Relaxed structures from a DFT study of Ag at the Σ19 (116)[1-10] symmetric tilt grain boundary in bcc Mo

They can include metastable forms and reference structures, such as a clean host or a free molecule. Learned potentials proposed many of the starting structures, and made any amorphous part.

A bicrystal and its third vector (AgMo107), relaxed in r2SCAN:
108
Lattice="4.4559 6.867 -0.0051 -4.4559 6.867 -0.0051 -0.0001 -0.0209 28.2149" pbc="T T T"
Mo 1.114 2.798 0.49
Mo -1.113 4.977 0.513
Mo 1.117 9.665 0.49
Mo -1.113 11.842 0.501
Mo -3.34 7.103 1.022
Mo 1.115 7.103 1.027
Mo -1.113 2.439 1.875
Mo -1.113 9.31 1.866
Mo 1.115 4.693 2.201
Mo 1.116 11.56 2.201
Mo -1.113 6.798 2.643
Mo 3.343 6.798 2.638
Mo 1.116 2.075 3.319
Mo 1.115 8.942 3.319
Mo -1.113 4.29 3.737
Mo -1.113 11.157 3.728
Mo -3.34 6.444 4.231
Mo 1.115 6.444 4.226
Mo -1.113 1.734 4.813
Mo -1.113 8.599 4.8
Mo 1.117 3.918 5.281
Mo 1.114 10.785 5.281
Mo -1.113 6.09 5.772
Mo 3.343 6.092 5.766
Mo -3.34 8.245 6.311
Mo 1.115 8.245 6.316
Mo -1.112 3.555 6.815
Mo -1.112 10.419 6.808
Mo -3.342 5.726 7.314
Mo 1.117 5.726 7.309
Mo -1.112 7.877 7.85
Mo 3.343 7.877 7.858
Mo 1.115 3.189 8.352
Mo 1.116 10.056 8.352
Mo 3.344 5.36 8.842
Mo -1.112 5.364 8.851
Mo -3.342 7.527 9.37
Mo 1.117 7.527 9.376
Mo -1.112 2.833 9.887
Mo -1.112 9.689 9.899
Mo 1.121 5.025 10.338
Mo 1.111 11.892 10.338
Mo -1.112 7.162 10.939
Mo 3.344 7.174 10.942
Mo 1.122 2.434 11.422
Mo 1.109 9.301 11.422
Mo -1.112 4.682 11.845
Mo -1.112 11.538 11.842
Mo -3.331 6.84 12.5
Mo 1.107 6.84 12.495
Mo -1.112 2.075 12.961
Mo -1.112 8.867 13.038
Mo 1.12 4.299 13.231
Mo 1.111 11.166 13.231
Mo 1.088 1.848 14.634
Mo -1.112 4.019 14.602
Mo 1.143 8.715 14.634
Mo -1.112 10.804 14.616
Ag 3.344 6.673 14.688
Mo -1.112 6.573 15.134
Mo 1.111 4.388 15.994
Mo 1.12 11.255 15.994
Mo -1.112 2.147 16.344
Mo -1.112 8.989 16.296
Mo -3.326 6.909 16.782
Mo 1.102 6.909 16.787
Mo -1.112 4.746 17.43
Mo -1.112 11.635 17.409
Mo 1.115 2.537 17.858
Mo 1.117 9.404 17.858
Mo -1.112 7.244 18.333
Mo 3.344 7.26 18.351
Mo 1.118 5.096 18.928
Mo 1.113 11.963 18.928
Mo -1.112 2.915 19.408
Mo -1.112 9.779 19.379
Mo -3.341 7.606 19.891
Mo 1.116 7.606 19.896
Mo -1.112 5.447 20.429
Mo 3.344 5.443 20.432
Mo 1.115 3.278 20.934
Mo 1.117 10.144 20.934
Mo -1.112 7.962 21.413
Mo 3.343 7.965 21.418
Mo -3.343 5.815 21.984
Mo 1.118 5.815 21.979
Mo -1.112 3.637 22.471
Mo -1.112 10.502 22.459
Mo -3.339 8.331 22.956
Mo 1.114 8.331 22.961
Mo -1.113 6.163 23.498
Mo 3.343 6.163 23.495
Mo 1.116 4 24.016
Mo 1.115 10.867 24.016
Mo -1.113 1.795 24.447
Mo -1.113 8.663 24.438
Mo -3.341 6.523 25.075
Mo 1.116 6.523 25.07
Mo -1.113 4.388 25.545
Mo -1.113 11.255 25.536
Mo 1.116 2.149 25.945
Mo 1.115 9.016 25.945
Mo -1.113 6.853 26.61
Mo 3.343 6.854 26.617
Mo 1.115 4.802 27.153
Mo 1.115 11.669 27.153
Mo -1.113 2.507 27.326
Mo -1.113 9.369 27.319
